Calculated properties

Task: estimate the result of a mean-field microkinetic model on optB88-vdW//rev-vdW-DF2 (worse than guessing on published processes) for thermal atomic layer deposition of MoSi2 from MoF5 followed by Si2Cl6 and then H2 on the Mo/Si-terminated (110) surface of tetragonal MoSi2 (doses: 10 Pa for 2 s then 100 Pa for 10 s then 100 Pa for 10 s, with 5 s purges) (remark: this model missed its lab check; growth from the precursor alone may be false; some by-products' volatility is assumed; self-limited growth; the amount may depend on the film's assumed reach).
Answer: net Mo growth per cycle (300 °C) 6.0 atoms/nm², net Si growth per cycle (300 °C) 12 atoms/nm², net Mo growth per cycle (400 °C) 14 atoms/nm² and net Si growth per cycle (400 °C) 28 atoms/nm²